First-principles data

HoPdGa2 (space group Cmcm, No. 63), (010)-oriented surface by RPBE → adsorption energy of C by RPBE 2.34 eV, adsorption energy of CH3 by RPBE 0.85 eV, adsorption energy of C less that of CH3 by RPBE 1.49 eV
Hf2NiGa3 (space group Cm), (001) surface, no spin by DFT-r2SCAN → surface energy 1.73 J/m2
Cu2MgO4 (space group I41/amd, No. 141), (001)-oriented surface by r²SCAN+U+rVV10 (remark: may be polar) → surface energy 1.17 J/m2
CuCdAlTe3 (space group C2221) by the study of doping limits (r²SCAN, against HSE06's band edges) → p-type doping limit above the valence-band top 0.17 eV, n-type doping limit below the conduction-band bottom 0.892 eV
Zn2SiO4 (space group Pbca, No. 61) by an optimally tuned hybrid (PBE-based) → tuned share of exact exchange at short range 32.5 %, spread of the Wannier function that it's tuned on 0.82 Å²
YAuO2 (space group P63/mmc, No. 194) by the study of doping limits (r²SCAN, against HSE06's band edges) → n-type doping limit below the conduction-band bottom 1.68 eV, p-type doping limit above the valence-band top -0.48 eV, lower doping limit -0.48 eV
K8Pb3ZnCl16 (space group C2/m, No. 12) by r²SCAN+rVV10 → bulk modulus 22 GPa
Ti3Zn2Ga (space group Cmmm) by DFT-PBEsol → volume 14.9 Å³/atom